Within r²SCAN on HSE06 geometries, Nb at the Zr position in baddeleyite (ZrO2) (charge -1, spin 1, about C1 symmetry, nucleus: O with 2 Zr at 2.01 to 2.09 Å and 1 Nb at 2.13 Å, 2.13 Å from the atom with the most spin) is found to have a quadrupolar coupling constant χ of oxygen-17 of -1.34 MHz and a net spin within the atom's Voronoi cell of 0.068 electrons.
Ti on Hf's site next to a vacancy of O in HfSiO4 [I41/amd] (charge +1, spin 1/2, about Cs symmetry, nucleus: O with 1 Si at 1.62 Å, 1 Ti at 2.02 Å and 1 Hf at 2.20 Å, 2.02 Å from the atom with the most spin) was studied in PBEsol on HSE06 geometries (remark: the sign means little, as η is near 1), where its quadrupolar coupling constant χ of oxygen-17 equals -2.37 MHz.
Y at the Hf position paired with Ta at the Hf position in monoclinic HfO2 [#14] (charge -1, spin 1/2, about C1 symmetry, nucleus: O with 3 Hf at 2.11 to 2.28 Å and 1 Ta at 2.21 Å, 2.21 Å from the atom with the most spin) was studied in r²SCAN on HSE06 geometries (remark: the sign means little, as η is near 1), where its quadrupolar coupling constant χ of oxygen-17 equals -1.20 MHz.
Within PBEsol on HSE06 geometries, Ta at the Ga position in beta-Ga2O3 [#12] (charge +1, spin 1/2, on the Ga site with 6 O at a mean 2.00 Å, about Cs symmetry, nucleus: O with 2 Ga at 1.85 to 1.97 Å and 1 Ta at 2.01 Å, 2.01 Å from the atom with the most spin, mean of 2 alike) (remark: sensitive to the k-mesh; the sign means little, as η is near 1) is found to have a quadrupolar coupling constant χ of oxygen-17 of -3.10 MHz.
Within r²SCAN on HSE06 geometries, Mg at the Al position paired with C at the Al position in corundum (Al2O3) (charge +1, spin 1/2, about C1 symmetry, nucleus: O with 4 Al at 1.87 to 2.02 Å, 2.49 Å from the atom with the most spin) is found to have a quadrupolar coupling constant χ of oxygen-17 of 0.77 MHz and a net spin within the atom's Voronoi cell of 0.128 electrons.
Within PBEsol on HSE06 geometries, Ti at the Mg position paired with Al at the Mg position in MgO (magnesium oxide) (charge +1, spin 1, about C2v symmetry, nucleus: O with 5 Mg at 2.08 to 2.12 Å and 1 Ti at 2.14 Å, 2.14 Å from the atom with the most spin, mean of 2 alike) (remark: the sign means little, as η is near 1) is found to have a quadrupolar coupling constant χ of oxygen-17 of -0.51 MHz.
Hg at the Ge position in rutile GeO2 (charge 0, spin 1, about D2h symmetry, nucleus: O with 3 Ge at 1.87 to 1.89 Å, 4.37 Å from the atom with the most spin, mean of 2 alike) was studied in r²SCAN on HSE06 geometries, where its quadrupolar coupling constant χ of oxygen-17 equals 7.84 MHz and its net spin within the atom's Voronoi cell equals 0.030 electrons.
Within r²SCAN on HSE06 geometries, P at the Si position paired with C at the N position in sinoite (Si2N2O) (charge +1, spin 1/2, about C1 symmetry, nucleus: O with 2 Si at 1.61 to 1.63 Å, 2.79 Å from the atom with the most spin) is found to have a quadrupolar coupling constant χ of oxygen-17 of -4.93 MHz and a net spin within the atom's Voronoi cell of 0.016 electrons.
Within r²SCAN on HSE06 geometries, an O vacancy defect paired with Mg at the Ti position in rutile TiO2 (charge +1, spin 1/2, about C1 symmetry, nucleus: O with 2 Ti at 1.99 to 2.24 Å and 1 Mg at 2.00 Å, with the most spin) (remark: this charge is never the stable one) is found to have a quadrupolar coupling constant χ of oxygen-17 of -11.9 MHz and a net spin within the atom's Voronoi cell of 0.775 electrons.
Within r²SCAN on HSE06 geometries, a K interstitial paired with B at the Si position in low quartz (SiO2) (charge +1, spin 1/2, about C1 symmetry, nucleus: O with 2 Si at 1.60 to 1.62 Å, 2.48 Å from the atom with the most spin) is found to have a quadrupolar coupling constant χ of oxygen-17 of -4.53 MHz and a net spin within the atom's Voronoi cell of 0.076 electrons.
N at the O position paired with N at the O position in A-La2O3 (charge +2, spin 1, on the O site with 6 La at a mean 2.73 Å and the O site with 4 La at a mean 2.39 Å, about Cs symmetry, nucleus: O with 4 La at 2.36 to 2.42 Å, 3.15 Å from the atom with the most spin, mean of 2 alike) was studied in r²SCAN on HSE06 geometries (remark: the sign means little, as η is near 1), where its quadrupolar coupling constant χ of oxygen-17 equals 0.45 MHz.
Within r²SCAN on HSE06 geometries, Pd at the Sn position in rutile SnO2 (charge -1, spin 1/2, about C2h symmetry, nucleus: O with 1 Pd at 2.03 Å and 2 Sn at 2.05 Å, 2.03 Å from the atom with the most spin, mean of 2 alike) is found to have a quadrupolar coupling constant χ of oxygen-17 of 7.94 MHz and a net spin within the atom's Voronoi cell of 0.009 electrons.
Within DFT-HSE06, F at the O position paired with F at the O position in bixbyite Y2O3 (charge +1, spin 1/2, about C1 symmetry, nucleus: O with 4 Y at 2.21 to 2.30 Å, 4.66 Å from the atom with the most spin) (remark: this charge is never the stable one; the sign means little, as η is near 1) is found to have a quadrupolar coupling constant χ of oxygen-17 of 1.05 MHz and an asymmetry parameter of the electric-field-gradient (EFG) tensor of 0.90.
Within r²SCAN on HSE06 geometries, N at the O position paired with Mg at the Hf position in ordered Hf0.5Zr0.5O2 [#7] (polar orthorhombic phase, Hf and Zr in alternate (001) planes, charge +2, spin 1/2, on the O site with 2 Hf and 1 Zr at a mean 2.11 Å, about C1 symmetry, nucleus: O with 1 N at 1.36 Å, 2 Zr at 2.25 to 2.40 Å and 1 Mg at 2.33 Å, 1.36 Å from the atom with the most spin) is found to have a quadrupolar coupling constant χ of oxygen-17 of -12.6 MHz and a net spin within the atom's Voronoi cell of 0.132 electrons.
Within r²SCAN on HSE06 geometries, Rh at the Ga position in monoclinic InGaZnO4 (indium gallium zinc oxide) [#10] (Ga and Zn ordered in rows, charge 0, spin 1, about Cs symmetry, nucleus: O with 2 Zn at 1.96 to 1.97 Å, 1 Rh at 2.02 Å and 1 Ga at 2.08 Å, 2.02 Å from the atom with the most spin) is found to have a quadrupolar coupling constant χ of oxygen-17 of -2.86 MHz and a net spin within the atom's Voronoi cell of 0.199 electrons.